Simulation summary

According to ωB97M-V/SMD//B3LYP-D4, the second transition state in the aqueous cleavage of the Hf-N bond of Hf(OH)3-NH2 (a cluster model of the oxidised surface of a nitride of Hf) by HF with H3O⁺ (3 further explicit waters, etchant at 1 mol/L, its parts already together, a path on which the metal first binds the new group; at this point: Hf-N breaks) has a Hf-N Wiberg bond order (bond to the leaving group) of 0.08, an intrinsic atomic orbital charge on the central Hf of 1.84 e and an intrinsic atomic orbital charge on the leaving N of -0.84 e.